DFT results

| formula | case | functional | remark | result |
|---|---|---|---|---|
| amorphous HfO2 surface with an OH density of 6.7 nm⁻² | reaction Hf(NMe2)4 → HfC8H24N4(H)* (in which the surface's O-H bond parts, with what it took from the surface in brackets; Hf(NMe2)4 = tetrakis(dimethylamido)hafnium) at a full inhibitor layer of (dimethylamino)dimethyl(3,3,3-trifluoropropyl)silane (bound by SiMe2(C2H4CF3)(NMe2) + H* → SiC5H10F3* + C2H7N; 1.7 per nm²), less one molecule per cell,, 1.19 nm² periodic slab model | r2SCAN+rVV10 | one patch of a glass that a learned potential made | reacting N-H distance at the transition state 1.26 angstrom; reacting O-H distance at the transition state 1.23 angstrom |
| clean Ru(0001) surface | reaction Ru(tmm)(CO)3 → Ru(tmm)(CO)2* + CO* (Ru(tmm)(CO)3 = tricarbonyl(trimethylenemethane)ruthenium) at a full inhibitor layer of diethyl sulfide (bound by Et2S → C2H5S* + C2H5*; 2.5 per nm²), 1.57 nm² periodic slab model | rev-vdW-DF2//r2SCAN+rVV10 | not checked against measurements; the inhibitors move aside, over an unknown barrier; the top may be a constrained point on the way into the layer | transition-state energy relative to the separated reactants 0.74 eV; increase in TS energy caused by the inhibitor, relative to the uninhibited surface, each at its best site 4.07 eV |
| amorphous SiO2 surface with an OH density of 4.1 nm⁻² | reaction Ru(tmm)(CO)3 → Ru(tmm)(CO)2* + CO (Ru(tmm)(CO)3 = tricarbonyl(trimethylenemethane)ruthenium) at a full inhibitor layer of octylphosphonic acid (bound by OctPO3H2 + OH* → PC8H18O3* + H2O; 4.1 per nm²), 1.45 nm² periodic slab model | ωB97M-V//r2SCAN+rVV10 | not checked against measurements; from a constrained structure, not a true saddle; one patch of a glass that a learned potential made; the slab has a lower form | transition-state energy relative to the separated reactants 5.35 eV; barrier height measured from the adsorbed state 6.01 eV; increase in TS energy caused by the inhibitor, relative to the uninhibited surface, each at its best site 4.51 eV |
| bare Cu(111) | reaction [C4H3S]* + HfCp(NMe2)3 → NMe2* + [C4H3S]Hf(C5H5)(NMe2)2* (HfCp(NMe2)3 = (cyclopentadienyl)tris(dimethylamido)hafnium) at a full inhibitor layer of thiophene (bound by thiophene → C4H3S* + ½ H2; 4.7 per nm²), less one molecule per cell,, 1.48 nm² cell, gas at 10 Pa | transition-state theory on r2SCAN+rVV10 | not checked against measurements; from a constrained structure, not a true saddle; with estimated vibrations | log10 of the first-order pre-exponential factor for reaction of the adsorbed species in s⁻¹ at 250 °C 12.7; base-10 logarithm of the unimolecular rate constant from the adsorbed state in s⁻¹ at 250 °C -11.0 |